Calculated properties

We ran SevenNet-0 (machine-learned potential) on Hf2Pd3Ag (space group P4mm, no. 99) and found that its elastic constant C44 is 39.98 GPa, its Poisson's ratio (Hill average) is 0.414, its longitudinal speed of sound in a polycrystal is 3.904 km/s, its transverse speed of sound in a polycrystal is 1.495 km/s and its elastic Debye temperature is 194.1 K.